DFT results

With HSE06 ΔSCF on r2SCAN geometries, we obtain for the point defect Y$_{\mathrm{Ti}}$ in anatase (titanium dioxide) (charge -1, atom: Ti with 6 O at 1.91 to 2.00 Å, 3.1 Å from the defect) (remark: such values missed their lab check, which had only other elements) a Ti 2p BE shift vs. pristine crystal of -0.20 eV.
Calculations on the reaction Ru(C2H5)Cp(CO)2* → Ru(cyclo[CCHCHCHCH])(C2H5)(CO)2* + H* on Ru(0001) precovered with 10.1 H per nm² (1.59 nm² of surface per periodic cell) with rev-vdW-DF2 (remark: the search may have missed a lower arrangement of the layer) yield a C-H bond length in the transition state (breaking bond) of 1.47 Å, a ν‡ (magnitude of the imaginary frequency, fixed slab) of 845 cm⁻¹, a transition-state net Bader charge of the adsorbate of -0.95 e and a zero-point energy contribution to the forward activation barrier of -0.16 eV.
Calculations on the reaction P=O + HF → P(F)-OH of one molecule with one P=O bond in borophosphosilicate glass (BPSG) with 3 B and 2 P atoms per 14 Si atoms (Si$_{28}$B$_6$P$_4$O$_{75}$ cell) (at one 1.45 Å bond picked as typical, with the attacked P bonded to O at 1.45, O at 1.57, O at 1.57 and O at 1.58 Å, and the double bond's O to P at 1.45 Å, the 2nd of 2 such) with rev-vdW-DF2 on r2SCAN+rVV10 geometries (remark: the same calculation in r2SCAN+rVV10 missed its lab check on reaction energies; the glass is a bond-switching model) yield a reaction energy relative to the gas-phase molecule and the pristine glass (negative = exothermic) of -0.27 eV.
Calculations on the point defect Pt$_{\mathrm{i}}$ in B-tantalum pentoxide with HSE06 (remark: a lower state may be missing; spin-orbit coupling matters here, and is left out; less sure for a partly filled d or f shell; the carriers may be the host's own; a charge may not be stable; the host's gap is unsure; this method missed its lab check) yield an E(+5/+4) - E$_{VBM}$ of 0.40 eV and an E$_{CBM}$ - E(+5/+4) of 4.36 eV.
With ωB97M-V/SMD//B3LYP-D4, we obtain for the reaction of OH⁻(aq) with the low-k SiOCH model cluster Si(OH)$_2$F-CH$_3$ that cleaves the Si–C bond (3 additional explicit water molecules, 1 M etchant, associative mechanism) (remark: this method missed its lab check) a ΔG$_{RC}$ relative to isolated reactants (T = 25 °C) of -13.6 kJ/mol, a ΔG‡(TS1) vs. separated reactants (Si–O formation + H transfer, 25 °C) of 37.3 kJ/mol, a free energy of the adduct intermediate relative to the isolated reactants at 25 °C of 2.1 kJ/mol, a Gibbs free energy of TS2 (Si–C bond cleavage with 2 H transfers) relative to the separated reactants at 25 °C of 121.6 kJ/mol and a product-complex free energy at 25 °C, referenced to the free reactants of -106.5 kJ/mol.
Calculations on the point defect Au$_{\mathrm{i}}$ in m-hafnium oxide (most stable configuration of each charge state) with DD-r2SCAN (remark: not checked against measurements) yield an E(+3/+1) - E$_{VBM}$ of 2.55 eV, a pressure coefficient of the (+3/+1) charge transition level with respect to the valence band edge of -6 meV/GPa and a rate of change with pressure of E$_C$ − E$_T$ for the (+3/+1) level of 13 meV/GPa.
With ωB97M-V//ωB97X-D3(BJ), we obtain for gaseous Mo(Me-amd) (name: (N,N'-dimethylacetamidinato)molybdenum) (remark: not checked against measurements) a vertical ionization potential of 5.66 eV, an ionization energy (adiabatic) of 5.19 eV and an EA (vertical) of 0.22 eV.
With r²SCAN, we obtain for Mo (space group Im-3m) (in shear on (123) along [-1-11], other stresses relaxed) a separation of the neighboring molybdenum atoms pulled apart most when sheared to 0% strain of 3.151 Å, a separation of the neighboring molybdenum atoms pulled apart most when sheared to 1.4% strain of 3.169 Å, a separation of the neighboring molybdenum atoms pulled apart most when sheared to 3.5% strain of 3.196 Å, a separation of the neighboring molybdenum atoms pulled apart most when sheared to 7% strain of 3.245 Å, a separation of the neighboring molybdenum atoms pulled apart most when sheared to 10.5% strain of 3.298 Å and a separation of the neighboring molybdenum atoms pulled apart most when sheared to 14% strain of 3.353 Å.
With PBE0-D3(BJ)//ωB97X-D3(BJ), we obtain for the gas-phase dissociative electron attachment e⁻ + AlCl(OSiMe3) → Al(OSiMe3) + Cl⁻ (remark: not checked against measurements) a 0 K thermochemical limit for the reaction of -0.43 eV.
Calculations on Ti(CH3CH(CH3)O)4 adsorbed on Al-terminated Al3Ti(110) precovered with 5.9 CH3 per nm² (1.87 nm² of surface per periodic cell) with optB88-vdW//rev-vdW-DF2 (remark: the same calculation in rev-vdW-DF2 missed its lab check on clean surfaces; an adsorbed state may be short-lived; it binds differently on the clean surface) yield an adsorption energy penalty vs. the clean surface (positive = weaker binding) of 2.41 eV.
Calculations on the reaction WBr5(gas) + 9/4 Si2H6(gas) ⟶ WSi2(solid) + 5/2 SiBr2(gas) + 27/4 H2(gas) with rev-vdW-DF2 (remark: this method missed its lab check, putting depositions too far uphill) yield an electronic energy of reaction of -1.24 eV, a thermodynamic driving force as ΔG of reaction at 200 °C, each gas at 1 bar of -4.87 eV, a thermodynamic driving force as ΔG of reaction at 300 °C, each gas at 1 bar of -5.55 eV and a thermodynamic driving force as ΔG of reaction at 400 °C, each gas at 1 bar of -6.24 eV.
Calculations on silicon-doped wurtzite GaN (18.8% of the cation sites) with 6.25% compensating cation vacancies (zero stress, one Ga$_{36}$Si$_9$N$_{48}$ SQS supercell, coherent switching path through the planar layered-hexagonal structure) with HSE06 on r2SCAN+rVV10 geometries (remark: not checked against measurements) yield a switching barrier E$_b$ of 425.7 meV per formula unit.
With LAK on r2SCAN geometries, we obtain for an O atom (bonded to 1 In and 2 Ga; 3.85 Å from the defect) at an O vacancy (charge 0; the missing O was bonded to 2 Ga and 2 Zn; nearest metals Ga at 1.5 Å, Ga at 1.6 Å, Zn at 2.5 Å, Zn at 3.3 Å and Zn at 3.6 Å) in low-density a-InGaZnO$_4$ model with ρ = 5.24 g·cm⁻³ (remark: such values missed their lab check; a learned potential made the glass) a ¹⁷O quadrupole coupling constant (C_Q) of 4.55 MHz.
With r²SCAN, we obtain for the point defect C$_{\mathrm{Se}}$ in zincblende zinc selenide (space group F$\bar{4}$3m) a shortest C–Zn separation, defect charge 0 of 2.00 Å, a displacement of C from the lattice site in charge state 0 of 0.03 Å, a shortest C–Zn separation, defect charge -1 of 1.97 Å and a displacement of C from the lattice site in charge state -1 of 0.06 Å.
With rev-vdW-DF2//PBE0-D3(BJ), we obtain for the gas-phase reaction CH3C(CH3)NCCH → CH3CNCCH + CH3 (remark: not checked against measurements) a reaction enthalpy Δ$_r$H at T = 298 K of 376.4 kJ/mol.
With HISS, we obtain for interstitial H in amorphous In-Zn-O with an In/Zn atomic ratio of 1/1 (remark: a learned potential made the glass; not checked against measurements) a sample-to-sample standard deviation of the transition level ε(+1/-1) between the lowest-energy sites of the respective charge states, with only the hydride counted at q = -1 of 0.15 eV.
With RPBE//r2SCAN+rVV10, we obtain for the etch reaction NiCl2(s) + CH3CN(g) → NiCl2(CH3CN)(g) of bulk NiCl$_2$ crystal (space group R-3m) (remark: only r2SCAN+rVV10 has a lab check's verdict) an overall reaction energy per removed atom of 0.30 eV.
With r²SCAN, we obtain for a Ga atom (bonded to 4 O; 3.06 Å from the defect) at an O vacancy (charge +2; the missing O was bonded to 2 Ga and 2 Zn; nearest metals Ga at 2.5 Å, Zn at 2.6 Å, Zn at 3.0 Å, Ga at 3.1 Å and Zn at 3.1 Å) in amorphous Ga-Zn-O with Ga:Zn = 1:1 (remark: such values missed their lab check; a learned potential made the glass) a NQCC C_Q for Ga-71 of -24.2 MHz and a quadrupolar asymmetry parameter η$_Q$ of 0.15.
With CCSD(T)//ωB97X-D3(BJ), we obtain for the reaction Fe(NO)$_2$(g) + e⁻ → Fe(NO)(g) + NO⁺(g) + 2e⁻ (remark: not checked against measurements; a ground state's spin is unsure) a 0 K thermochemical limit for the reaction of 11.45 eV.
With harmonic transition-state theory on r2SCAN+rVV10//rev-vdW-DF2, we obtain for W(OH)F$_4$(ads) → WOF$_4$(ads) + H(ads) on the W(110) surface (remark: the same calculation in rev-vdW-DF2 missed its lab check on barriers) a 200 °C forward rate constant, log10(k/s⁻¹) of 6.6, a 300 °C forward rate constant, log10(k/s⁻¹) of 7.7, a 400 °C forward rate constant, log10(k/s⁻¹) of 8.4 and a log10 of the reverse rate constant in s⁻¹ at 300 °C, per site at unit coverages of -0.3.
Calculations on TiCl4 adsorbed on hydroxylated bixbyite In2O3(111), with 3.4 bridging OH per nm² (coverage 0.56 per nm², intact) with RPA@PBEsol//r2SCAN+rVV10 (remark: not checked against measurements; a bond of the surface opens) yield an E$_{slab}$+ads − E$_{slab}$ − E$_{ads}$,free of -2.58 eV.
With rev-vdW-DF2, we obtain for aluminum–nitrogen-vacancy complex, with aluminum on the boron sublattice, in a free-standing hexagonal BN monolayer (remark: a lower bound, as the guest's own compounds aren't counted; not checked against measurements) a formation energy at q = 0 under boron-rich conditions with face-centered cubic aluminum as the Al source of 4.69 eV and a formation energy at q = 0 under nitrogen-rich conditions with face-centered cubic aluminum as the Al source of 4.69 eV.
Calculations on CuAl(1 0 0) (space group C2/m) (outer planes as cut: Al/Al/Cu/Cu at depths of 0.0/0.3/1.2/1.3 Å, axes: 12.1 × 4.1 × 6.9 Å) with r2SCAN+rVV10//rev-vdW-DF2 (remark: not checked against measurements) yield a work function of 4.13 eV.
With r2SCAN+rVV10, we obtain for one Na atom on free-standing monolayer 1H-MoSe2 with one Se vacancy in the upper face (at the transition state for passing through) an energy penalty for distorting the sheet of 4.86 eV.